Within rSCAN, Ba2AlAsO6 in Fm-3m (remark: doubtful) is found to have a hole eff. mass (directional harmonic avg.) of 1.049 m_0.
rhombohedral InScO<sub>3</sub> in R32 was studied in PBEsol, where its hole eff. mass (directional harmonic avg.) equals 1.396 m_0, its polycrystalline shear modulus in the Voigt-Reuss-Hill approximation equals 69.91 GPa, its Hill-averaged Young's modulus equals 185.3 GPa, its single-crystal elastic constant C11 equals 294.6 GPa and its single-crystal elastic constant C12 equals 154.3 GPa.
monoclinic InAl<sub>4</sub>Sb<sub>2</sub>P<sub>3</sub> in Cm was studied in PBEsol+D3(BJ) (remark: doubtful), where its hole eff. mass (directional harmonic avg.) equals 0.355 m_0.
In2Al5P3As4 in R3m was studied in vdW-DF3-opt2, where its hole eff. mass (directional harmonic avg.) equals 0.293 m_0.